Computed values

hcp Ru was studied in PBE (remark: without LO-TO splitting), where its highest Γ-point phonon frequency equals 252 1/cm.